First-principles data

B1 CHf, neutral N(i) defect, 32-atom supercell, elemental reference states
functional: MACE-MPA-0 (machine-learned potential)
formation energy: 2.28 eV